With r2SCAN on r2SCAN+rVV10 geometries, we obtain for a C atom (bonded to 3 H and N; C-N 1.49 Å; one of 7 alike) of intact adsorbed Sn(NMe2)4 on beta-Si3N4 (0001) (clean surface) (at a coverage of 0.67/nm²) (remark: the surface is metastable, as it has a lower form) a Bader effective charge of carbon in the ground state of 0.32 e, a Bader charge on C in the core-hole state, including the charge of the hole of -0.80 e, an extra electrons in the adsorbate's Bader volumes with the core hole relative to the ground state (overestimate of charge transfer) of 0.18 and a range (max − min) of C 1s shifts over like atoms in the initial-state approximation of 1.03 eV.

Calculations on manganese substituting for silicon (Mn_Si) in Si2N2O (Cmc21) (charge 0, spin 3/2, about C1 symmetry, nucleus: Mn with 1 O at 1.77 Å and 3 N at 1.81 to 1.84 Å, part of the defect and with the most spin) with r2SCAN on HSE06 geometries (remark: not checked against measurements; the sign means little, as η is near 1) yield a C_Q(⁵⁵Mn) of -72.8 MHz.

Calculations on the breaking of the Zr-O bond by H3PO4(aq) in zirconium silicate modeled as the cluster ZrF3-OSi(OH)3 (microsolvated by 3 extra waters, 1 mol/L etchant, metal binds the entering ligand first) with LC-ωPBE-D3(BJ)/SMD//B3LYP-D4 (remark: this method missed its lab check; includes the metal's uptake of water; the metal may hold too few waters; forms with a further bridge, which can be much lower, were left out) yield a free energy of the pre-reaction complex with respect to the isolated reactants at 25 °C of -62.6 kJ/mol, a relative Gibbs energy of TS1 (Zr-O formation, 25 °C, separated reactants taken as zero) of -34.4 kJ/mol, a Gibbs free energy at 25 °C of intermediate Int1 (after the metal binds a new ligand other than water, before bond cleavage) referenced to the infinitely separated reactants of -84.5 kJ/mol, a ΔG of TS2 vs. separated reactants (H transfer, 25 °C) of -75.2 kJ/mol, a G(INT2) − G(separated reactants) at 25 °C (bond intact, new non-aqua ligand on the metal) of -74.5 kJ/mol and a G(TS3, Zr-O breaking) − ΣG(isolated reactants) at 25 °C of -53.5 kJ/mol.

Calculations on an ordered monolayer of the thiol C6H5F9S (R-SH → RS* + ½ H2, R = 1H,1H,2H,2H-perfluorohexyl) on Cu(100) (clean surface) with rev-vdW-DF2 (remark: this kind of calculation missed its lab check; without the metal adatoms that real thiolates bind) yield a surface coverage that minimizes the energy per molecule (out of 2.25, 2.63 and 3.16) of 2.25 molecules/nm².

Calculations on an O atom (bonded to 3 Ga at 1.89 to 2.02 Å) in amorphous In-Ga mixed oxide with a molar In-to-Ga ratio of 1:5 (melt-quench model no. 8, without defects) with LAK on r2SCAN geometries (remark: such values missed their lab check; a learned potential made the glass) yield a ¹⁷O NMR quadrupolar coupling parameter C_Q of 4.58 MHz.

With HSE06 on r2SCAN geometries, we obtain for an In atom (neighbours O at 2.09, 2.13, 2.18, 2.18 and 2.18 Å; H at 1.87 Å; nearest metal In at 3.13 Å; 1.87 Å from the defect) at an O vacancy with one H 3.7 Å away (charge -1; as H on metal; the missing O was bonded to 3 In; the metals nearest to the vacant site are In at 1.9 Å, In at 2.0 Å, In at 2.4 Å, In at 2.7 Å and Zn at 4.0 Å) in amorphous In-Zn mixed oxide with a molar In-to-Zn ratio of 5:1 (remark: such values missed their lab check, which had only other elements; a learned potential made the glass; the structure isn't a minimum in HSE06; it may ionize in a larger cell; metals trap two of the electrons, and in HSE06 such forms are almost never as stable as charge +1) a C_Q(¹¹⁵In) of 160 MHz and an EFG asymmetry parameter η of 0.80.

Calculations on an O atom (neighbours Ga at 1.90 Å (which has 4 O), Zn at 2.06 Å (4 O), In at 2.10 Å (6 O), In at 2.45 Å (6 O); 3.74 Å from the defect) at interstitial H (charge -1; as H on metal; nearest metals Zn at 1.7 Å, In at 1.8 Å, In at 2.8 Å, In at 2.8 Å and Ga at 3.4 Å) in amorphous In-Ga-Zn oxide (In:Ga:Zn = 3:1:2) with DFT (r2SCAN) (remark: such values missed their lab check; a learned potential made the glass; usually not the lowest form at this charge) yield a ¹⁷O NMR quadrupolar coupling parameter C_Q of 3.28 MHz and an EFG asymmetry parameter η of 0.42.

With PBEsol on HSE06 geometries, we obtain for iron substituting for lanthanum (Fe_La) in hexagonal La2O3 (P-3m1) (charge 0, spin 5/2, about C3v symmetry, nucleus: La with 7 O at 2.33 to 2.74 Å, 3.36 Å from the atom with the most spin, mean of 3 alike) (remark: hardly checked against measurements for such a metal; the isotropic part lacks core polarization) a ¹³⁹La isotropic hyperfine coupling constant of 8.54 MHz and a lanthanum-139 axial hyperfine parameter b (with A∥ = a + 2b) of 1.09 MHz.

Calculations on an In atom (bonded to 6 O; 3.58 Å from the defect) at interstitial H (charge +1; as a hydroxyl; nearest metals Zn at 2.3 Å, Zn at 2.5 Å, In at 2.6 Å, In at 2.8 Å and In at 2.8 Å) in non-crystalline In–Ga–Zn oxide with [In]:[Ga]:[Zn] = 3:1:1 with LAK on r2SCAN geometries (remark: such values missed their lab check, which had only other elements; a learned potential made the glass; includes a lasting rearrangement of the glass) yield a C_Q(¹¹⁵In) of -154 MHz.

Calculations on decomposition of adsorbed SiHCH3 to adsorbed CH3 and adsorbed SiH on Si/Ti-terminated Ti5Si3(0001) with r2SCAN+rVV10//rev-vdW-DF2 (remark: the same calculation in rev-vdW-DF2 missed its lab check; run without spin, with rev-vdW-DF2's change with spin added; the program warned about an electronic state; the barrier may be too low, as DFT didn't follow the whole path) yield an energy barrier for the surface reaction from the adsorbed initial state of 1.14 eV.

With PBEsol on HSE06 geometries, we obtain for a boron monovacancy adjacent to carbon substituting for boron (V_B–C_B) in hexagonal BN (at the measured lattice, charge -1, spin 1/2, about Cs symmetry, nucleus: B with 3 N at 1.38 to 1.47 Å, 2.86 Å from the atom with the most spin) an a_iso(¹¹B) of -4.43 MHz, an axial part b of the boron-11 hyperfine tensor (where A∥ = a + 2b) of 3.10 MHz, a ¹¹B nuclear quadrupole coupling eQV_zz/h of 3.34 MHz and a spin density integrated over the atom's Voronoi cell of 0.000 electrons.

With ωB97M-V/SMD//B3LYP-D4 with no outer waters, we obtain for the aqueous species Fe(C7H4O3)(H2O)4⁺ (octahedral, sextet, ligand bound by 1 carboxyl O and 1 phenolic O; ligand, in any protonation state: salicylate) a HOMO level of -8.539 eV, a lowest virtual orbital energy ε_L (possibly a diffuse state) of -1.652 eV, a continuum solvation energy of -394.0 kJ/mol and a μ (center-of-mass origin) of 18.73 D.

With r2SCAN molecular dynamics, we obtain for the recoil ejection of Hf from the surface of (-111) surface of monoclinic HfO2, originally clean, then Br-substituted (O replaced by 2 Br, 3.1 per nm²) (Hf launched straight out along the surface normal, 5×Hf-O + 2×Hf-Br bonds, 2.43 Å under the highest atom, A = 1.31 nm², T = 0 K) (remark: not checked against measurements; may be off, as the trajectory didn't conserve energy well; it passes close to another atom) a critical recoil energy for the Hf to be ejected as HfBr2O of 17.4 eV.

Calculations on a single Ga adatom on clean GaAs(110) with transition-state theory on rev-vdW-DF2 with r2SCAN+rVV10's prefactor (remark: the same calculation in r2SCAN+rVV10 missed its lab check on barriers; only a scale, as the barrier is under 3 kT) yield a single-path hopping rate in the most favorable direction at 250 °C of 9e+10 s⁻¹ and a single-path hopping rate in the most favorable direction at 400 °C of 1.7e+11 s⁻¹.

With BEEF-vdW on rescaled rev-vdW-DF2 geometries, we obtain for a single Rh_Ir defect on a site 0.7 Å under the stepped (211) surface of Ir (remark: the same calculation in rev-vdW-DF2 missed its lab check on pure metals) a reaction energy ΔE for host + Rh(s) → Rh-substituted host + Ir(s) of -0.10 eV and a solute segregation energy (zero at the corresponding site 4.6 Å deep, negative where this site is more stable) of -0.05 eV.

Calculations on SiH4 adsorbed on Si-terminated Mo3Si(110) precovered with 8.9 Cl per nm² (1.35 nm² cell) with RPBE//rev-vdW-DF2 (remark: the same calculation in rev-vdW-DF2 missed its lab check on clean surfaces; it binds differently on the clean surface) yield a ΔΔE_ads vs. clean surface (positive = weaker binding) of 0.88 eV.

With ωB97M-V//ωB97X-D3(BJ), we obtain for the protonolysis reaction Al(CH3)3(g) + HBr(g) → Al(CH3)2Br(g) + CH4(g) an Eckart tunneling correction factor for the highest transition state at 100 °C of 1.1, an Eckart tunneling correction factor for the highest transition state at 200 °C of 1, an Eckart tunneling correction factor for the highest transition state at 300 °C of 1 and an Eckart tunneling correction factor for the highest transition state at 400 °C of 1.

Calculations on a free-standing 1.87 nm thick (01-11) film of Ta2N (P-3m1) (24 atomic layers, Ta termination top and bottom, bulk-truncated d_12(Ta–N) = 0.18 Å, 300 K, I ∥ [2-1-10], site-projected within atomic spheres) with DFT (r2SCAN) yield a fraction of the ballistic conductance carried by layer 7 from the top (Ta) of 5.7 %, a fraction of the ballistic conductance carried by layer 8 from the top (N) of 0.8 %, a fraction of the ballistic conductance carried by layer 9 from the top (Ta) of 5.3 %, a fraction of the ballistic conductance carried by layer 10 from the top (Ta) of 5.9 %, a fraction of the ballistic conductance carried by layer 11 from the top (N) of 0.8 % and a fraction of the ballistic conductance carried by layer 12 from the top (Ta) of 5.8 %.

With LAK on r2SCAN geometries, we obtain for an O atom (bonded to 2 Ga and 1 Zn at 1.82 to 2.05 Å) in amorphous Ga-Zn mixed oxide with a molar Ga-to-Zn ratio of 2:1 (melt-quench model no. 6, without defects) (remark: such values missed their lab check; a learned potential made the glass) a ¹⁷O NMR quadrupolar coupling parameter C_Q of -4.58 MHz.

With transition-state theory on rev-vdW-DF2//r2SCAN+rVV10, we obtain for the reaction C2H5* + H* → C2H6(g) (recombinative desorption) at two top atoms that face each other across a trough (Al-C2H5 and As-H) on otherwise unpassivated AlAs(110) surface (lateral cell area of 1.36 nm²) (remark: r2SCAN+rVV10 missed its lab check on barriers) a base-10 logarithm of the barrier-crossing rate constant in s⁻¹ at 400 °C of 6.0, a base-10 logarithm of the barrier-crossing rate constant in s⁻¹ at 550 °C of 7.2 and a base-10 logarithm of the barrier-crossing rate constant in s⁻¹ at 700 °C of 8.0.

With DFT-PBEsol, we obtain for the band of the C-C stretch of CH bonded to two C and Ru (mixed with the bend of CH bonded to two C and Ru; C-C stretch of CH2 bonded to two C; the highest in wavenumber of 3 such; one mode per cell) at the reacting site after the step Si-H* + Ru(EtCp)(dmpd) → Si-Ru(EtCp)* + Hdmpd (dmpd = 2,4-dimethylpentadienyl) on Si(100)-(2×1) with the dangling bond of each dimer atom saturated by H (A_cell = 1.2 nm²) (remark: not checked against measurements; the product may have lower forms; rough, from few k-points) a total in-plane IR intensity per cell (both components added) of 20 km/mol.

With DFT (r2SCAN), we obtain for a Zn atom (bonded to 4 O; 3.74 Å from the defect) at interstitial H (charge -1; as H on metal; nearest metals Zn at 1.7 Å, Zn at 1.8 Å, Zn at 1.9 Å, Zn at 2.6 Å and Zn at 3.3 Å) in amorphous Ga-Zn mixed oxide with a molar Ga-to-Zn ratio of 1:2 (remark: such values missed their lab check; a learned potential made the glass; usually not the lowest form at this charge; the sign means little, as η is near 1) a ⁶⁷Zn NQCC (C_Q) of -17.5 MHz and an EFG asymmetry parameter η of 0.92.

Calculations on the band of the antisymmetric C-H stretch of CH3 bonded to two Zn (the higher in wavenumber of 2 such; one mode per cell) at the reacting site after the step AlMe2* → AlMe* + Me* (earlier: AlMe3 monomer dissociates at its bond to Me) on bare amorphous InGaZnO4 (A_cell = 1.2 nm²) with rev-vdW-DF2 (remark: such values missed their lab check in r2SCAN+rVV10; one small patch, and a learned potential made the glass; the product may have lower forms) yield a wave number (harmonic) of 3025 cm-1.

Calculations on a shorted capacitor of wurtzite Al0.67Sc0.33N (0001) on Pt(111) and under Nb-ended NbN(111) (8 cation planes thick, ordered alloy with zigzag chains of the rarer cation, fcc Pt and rock-salt NbN strained to fit the film, abrupt single-domain model, polarized away from the top interface) with spin-polarized r2SCAN+rVV10 on geometries relaxed without spin (remark: the same calculation in HSE06 missed its lab check; the top electrode is strained by up to 5.0%) yield a conduction-band offset from the electrode Fermi level (P away from the interface) of 1.24 eV, a conduction-band offset from the electrode Fermi level (P toward the interface) of 2.24 eV, a p-type Schottky barrier with polarisation pointing away from the interface of 2.13 eV and a hole injection barrier at the electrode to which the polarization points of 1.13 eV.

Calculations on Ag diffusion along the (11-21)[1-100] symmetric tilt grain boundary in hcp Ru with DFT (r2SCAN) (remark: this method missed its lab check) yield a migration barrier of the Ag_Ru–V_Ru complex in the [1-100] direction of 1.73 eV and a migration barrier of the Ag_Ru–V_Ru complex in the [11-2-6] direction of 1.74 eV.

With DFT (r2SCAN), we obtain for platinum interstitial in hydrogenated silicon nitride glass (SiN:H), 20 at.% hydrogen (in charge state 0, mean value across supercells) (remark: not checked against measurements; the glass is a bond-switching model) a ΔE‡ for 10 Å migration from the lowest-energy site of 3.42 eV.

With r2SCAN+rVV10, we obtain for Ca/W co-doped tetragonal ZrO2 (P42/nmc) with 3.12% Ca and 3.12% W on the cation sites (fully relaxed, single Zr30CaWO64 SQS) a crystal volume per cation-sublattice site of 33.74 Å3.

With hybrid DFT (HSE06), we obtain for zinc substituting for yttrium (Zn_Y) in cubic Y2O3 (on Y bonded to 6 O at 2.28 Å on average, magnetization 1 μB per cell at charge -2 and 0 μB per cell at charge -3) (remark: it has rearranged away from the named sites; one charge is never the lowest (negative U); the host also self-traps holes; such energies were too low in their lab check) a vertical emission energy for radiative capture of a hole by the defect in charge state -3 of 3.68 eV.

Calculations on the reaction Si-O + HCl → Si-Cl + H-O of one molecule with one Si-O bond in a-SiO_x with x = 1.75 (simulation cell: Si40O70) (one typical 1.62 Å bond, attacked Si coordination: 3 O + 1 Si, leaving O coordination: 2 Si, angle at leaving O: 156°) with PBE0-D3(BJ) on r2SCAN+rVV10 geometries (remark: barely checked against measurements; the glass is a bond-switching model; probably about 0.2 eV too low, to judge by coupled cluster on molecules) yield an energy of the activated complex relative to the free gas and the bare glass of 2.17 eV and an E_act with respect to the molecule's most favorable state next to the bond of 1.27 eV.

With HSE06 on r2SCAN geometries, we obtain for a Ga atom (bonded to 5 O; 2.50 Å from the defect) at two interstitial H from a split H2 (charge 0; as one H on metal and a hydroxyl; the metals nearest to either H are In at 1.7 Å, Ga at 2.5 Å, In at 2.7 Å, In at 2.8 Å and In at 3.0 Å) in amorphous In-Ga mixed oxide with a molar In-to-Ga ratio of 2:1 (remark: such values missed their lab check; a learned potential made the glass) a ⁷¹Ga C_Q of 19.2 MHz.

Calculations on hydrogen in an interstitial position adjacent to a gallium monovacancy (H_i–V_Ga) in monoclinic Ga2O3 (on Ga bonded to 4 O at 1.84 Å on average, magnetization 2 μB per cell at charge +2 and 1 μB per cell at charge +1) with DFT (r2SCAN) (remark: the same atoms are lower as another defect; one vibration describes it poorly; from an extrapolated curve; such values missed their lab check) yield a Huang-Rhys parameter for charge state +2, from the relaxed geometry of charge state +1 of 49.

With hybrid DFT (HSE06), we obtain for oxygen in an interstitial position (O_i) in rhombohedral AlF3 (remark: a lower state may be missing; a charge may not be stable; the host's gap may be too narrow; this method missed its lab check) a (0/−1) charge transition level above the VBM of 6.23 eV and a (0/−1) charge transition level below the CBM of 4.32 eV.